Calculated properties

According to LDA, CF3I in Cmce (at 1 GPa) has a volume per atom of 17 Å³ per atom.